DFT results

r²SCAN+rVV10 run on ZrS2Cl2 (space group C2/m) finished: ⟨V_Bader⟩(Zr) = 11.9 Å³, ⟨V_Bader⟩(S) = 25.4 Å³, ⟨V_Bader⟩(Cl) = 26.9 Å³
r2SCAN run on Cs₃K₂CeF₉ (space group P3̄m1) finished: ⟨V_Bader⟩(Cs) = 38.4 Å³, ⟨V_Bader⟩(K) = 18.4 Å³, ⟨V_Bader⟩(Ce) = 15.7 Å³, ⟨V_Bader⟩(F) = 18.5 Å³
r²SCAN+rVV10 run on C₂₈H₂₀N₄O₁₀ (space group P1̄) finished: ⟨V_Bader⟩(C) = 8.8 Å³, ⟨V_Bader⟩(H) = 5.5 Å³, ⟨V_Bader⟩(O) = 16.4 Å³, ⟨V_Bader⟩(N) = 11.4 Å³
r2SCAN run on Sc6Zn5Sn (space group Cmmm) finished: ⟨V_Bader⟩(Sc) = 12.5 Å³, ⟨V_Bader⟩(Zn) = 24.4 Å³, ⟨V_Bader⟩(Sn) = 32.9 Å³
r²SCAN+U run on CrZrSbO₆ (space group P4₂nm) finished: ⟨V_Bader⟩(Cr) = 8.0 Å³, ⟨V_Bader⟩(Zr) = 10.0 Å³, ⟨V_Bader⟩(Sb) = 8.9 Å³, ⟨V_Bader⟩(O) = 12.8 Å³
r2SCAN run on SrZrPt (space group P4/nmm) finished: ⟨V_Bader⟩(Sr) = 23.0 Å³, ⟨V_Bader⟩(Zr) = 17.0 Å³, ⟨V_Bader⟩(Pt) = 42.7 Å³
r²SCAN+rVV10 run on LiLaSe₂ (space group R3̄m) finished: ⟨V_Bader⟩(Li) = 4.3 Å³, ⟨V_Bader⟩(La) = 21.7 Å³, ⟨V_Bader⟩(Se) = 38.4 Å³
r2SCAN run on beta-GaAlO₃ finished: ⟨V_Bader⟩(Ga) = 8.2 Å³, ⟨V_Bader⟩(Al) = 3.3 Å³, ⟨V_Bader⟩(O) = 12.6 Å³